First-principles data

HSE06 gives the AlGa5Mn6 (010) surface in #65 (17.1 Å thick film) a density of states within about 0.2 eV of the Fermi energy of 0.324 states/eV per atom and a largest local spin magnetic moment μ_spin of 4.217 μ_B.
r2SCAN+SOC gives Y2SiS in #141 a density of states within about 0.2 eV of the Fermi energy of 0.166 states/eV per atom.
r2SCAN gives Ir4FeRu in #47 a density of states within about 0.2 eV of the Fermi energy of 0.900 states/eV per atom, a DOS spin polarization near EF of -3.83 % and a largest local spin magnetic moment μ_spin of 2.934 μ_B.
r2SCAN gives SnNi2La2 in #127 a density of states within about 0.2 eV of the Fermi energy of 0.680 states/eV per atom.
PBEsol gives the GaAgPtMg (110) surface in #216 (4.5 Å thick film) (remark: doubtful) a density of states within about 0.2 eV of the Fermi energy of 0.583 states/eV per atom.
PBEsol gives the GaScMg (010) surface in #62 (8.7 Å thick film) a density of states within about 0.2 eV of the Fermi energy of 0.833 states/eV per atom.
r2SCAN predicts that the PtLa2As (001) surface in #63 (8.7 Å thick film) has a density of states within about 0.2 eV of the Fermi energy of 0.509 states/eV per atom.
HSE06 predicts that a film with its surfaces parallel to the (10-10) planes of Cu6La2Sr (film thickness ca. 13 Å, Miller–Bravais indices {11-20} in the hexagonal parent, Li substitution at the outermost Cu positions) has a density of states within about 0.2 eV of the Fermi energy of 0.555 states/eV per atom, a DOS spin polarization near EF of 8.54 % and a largest local spin magnetic moment μ_spin of 0.191 μ_B.
PBEsol predicts that the Sn2Ta (11-20) surface in #180 (11.6 Å thick film) has a density of states within about 0.2 eV of the Fermi energy of 0.623 states/eV per atom.
BEEF-vdW gives the Ga3PtNb2 (10-10) surface in #194 (13.4 Å thick film) a density of states within about 0.2 eV of the Fermi energy of 0.554 states/eV per atom.
PBEsol predicts that the (110) surface of HoCu2In in Fm-3m (4.6 Å film) (remark: doubtful) has a density of states within about 0.2 eV of the Fermi energy of 1.513 states/eV per atom and a DOS spin polarization near EF of -68.94 %.
r2SCAN gives the SnIn2AgSr (100) surface in #107 (6.9 Å thick film) a density of states within about 0.2 eV of the Fermi energy of 0.376 states/eV per atom.
HSE06 predicts that a film with its surfaces parallel to the (001) planes of VHf4C5 (approx. thickness: 11 Å, orientation: {100} (parent cubic basis), substitution: Ge for outermost C) has a density of states within about 0.2 eV of the Fermi energy of 0.414 states/eV per atom.
optPBE-vdW gives the Mo5Ta4Ti (101) surface in #123 (9.4 Å thick film) (remark: doubtful) a density of states within about 0.2 eV of the Fermi energy of 0.944 states/eV per atom.
PBEsol predicts that CuDySb2 in #129 has a density of states within about 0.2 eV of the Fermi energy of 1.571 states/eV per atom, a DOS spin polarization near EF of -81.50 % and a largest local spin magnetic moment μ_spin of 4.667 μ_B.
TASK gives trinickel silicide (Ni3Si) in #139 a density of states within about 0.2 eV of the Fermi energy of 0.854 states/eV per atom.
HSE03 predicts that a film with its surfaces parallel to the (11-20) planes of Zr4CSb2As (around 7 Å in thickness) has a density of states within about 0.2 eV of the Fermi energy of 0.551 states/eV per atom.
r2SCAN predicts that a film with its surfaces parallel to the (110) planes of Pd3NbZr4 (about 7 Å thick, with platinum in place of the outermost palladium) has a density of states within about 0.2 eV of the Fermi energy of 1.306 states/eV per atom.
r2SCAN predicts that the (100) surface of LaRh2P2 in I4/mmm (4.1 Å film) has a density of states within about 0.2 eV of the Fermi energy of 0.942 states/eV per atom.
HSE06 gives the Ti3HfC2N2 (110) surface in #99 (8.7 Å thick film) a density of states within about 0.2 eV of the Fermi energy of 0.166 states/eV per atom.
PBEsol predicts that the PdCa2 (10-10) surface in #189 (20.5 Å thick film) has a density of states within about 0.2 eV of the Fermi energy of 0.461 states/eV per atom.
PBEsol gives the NiPdCo2 (11-20) surface in #187 (7.7 Å thick film) a density of states within about 0.2 eV of the Fermi energy of 1.194 states/eV per atom, a DOS spin polarization near EF of -78.44 % and a largest local spin magnetic moment μ_spin of 1.981 μ_B.
vdW-DF-C09 predicts that the Co5Fe (110) surface in #123 (5.2 Å thick film) has a density of states within about 0.2 eV of the Fermi energy of 1.403 states/eV per atom, a DOS spin polarization near EF of -73.09 % and a largest local spin magnetic moment μ_spin of 2.893 μ_B.
optB86b-vdW gives the (100) surface of Sn3TeSe3 in P21/m (8.8 Å film) a density of states within about 0.2 eV of the Fermi energy of 0.318 states/eV per atom.